Simulation summary

Calculations on In2SSe2 in Imm2 with PET-OMat-S (machine-learned potential) yield a Hill-averaged shear modulus GH of 12.26 GPa, a Young's modulus (Voigt–Reuss–Hill average) of 30.21 GPa, an isotropic Poisson ratio (VRH) of 0.232, a speed of sound (longitudinal, polycrystalline) of 2.760 km/s, a polycrystalline transverse sound velocity of 1.630 km/s and a Debye temperature (elastic) of 172.6 K.